Task: estimate the LAK on r2SCAN geometries result for a Ga atom (bonded to 4 O; 2.88 Å from the defect) at an O vacancy holding one H (charge +1; as H on metal; the missing O was bonded to 2 In and 1 Ga; nearest metals In at 2.1 Å, In at 2.2 Å, Ga at 2.9 Å, Zn at 3.8 Å and Zn at 4.1 Å) in low-density amorphous structure of InGaZnO4 at 5.53 grams per cubic centimetre (remark: such values missed their lab check; a learned potential made the glass).
Answer: ⁷¹Ga quadrupole coupling C_Q (eQV_zz/h) 28.7 MHz